Computed values

rhombohedral RhCo [R-3m, no. 166], (10-11) facet, 6.7 Å film / r2SCAN meta-GGA (remark: doubtful) / workfunction: 4.7 eV
orthorhombic WMoTe4 [Pmmn, no. 59], isolated sheet, 1 layer / rVV10 / ionization energy: 4.9 eV